Simulation summary

[DFT-HSE06] LiPN2 (space group I-42d), (101) surface, ending in half a plane of N over Li, from the bulk band edges: ionisation energy = 6.15 eV
[DFT-HSE06] (10-1)-oriented MnTe2S6 surface (space group C2/m), outermost layer S, subsurface Te, from the bulk band edges: ionisation energy = 5.36 eV
[DFT-r2SCAN] (10-10)-oriented BaSrZn2O2Se2 surface (space group P3m1), outermost layer a half layer of Zn2O2, subsurface SrSe, from the bulk band edges: ionisation energy = 4.97 eV
[r²SCAN+U] (010)-oriented Na2CoGeO4 surface (space group Pc), outermost layer O, subsurface NaCo, O and O, from the bulk band edges: ionisation energy = 4.93 eV